copper dialuminide (space group I4/mcm), C16-type, sheared along [11-1] on the (011) plane, remaining stresses relaxed to zero by DFT (r2SCAN) -> strain normal to the plane (at 14% shear strain) 3.1 %, strain normal to the plane (at 17.5% shear strain) 4.5 %, strain normal to the plane (at 21% shear strain) 5.9 %, strain normal to the plane (at 22.6% shear strain) 6.5 %, strain normal to the plane (at 24.5% shear strain) 7.1 %, strain normal to the plane (at 28% shear strain) 8.1 %
hafnium(IV) sulfide (space group P-3m1), 1T phase, slip plane (0001), shear direction [2-1-10], remaining stresses relaxed to zero by r²SCAN+rVV10 (remark: the indices depend on the axes' setting, which may be turned 180° about c from the usual one) -> strain normal to the plane (at 1.4% shear strain) 0.0 %, strain normal to the plane (at 3.5% shear strain) 0.3 %, strain normal to the plane (at 5.2% shear strain) 0.5 %, strain normal to the plane (at 6.1% shear strain) 0.7 %, strain normal to the plane (at 7% shear strain) 0.9 %, strain normal to the plane (at 8.4% shear strain) 1.2 %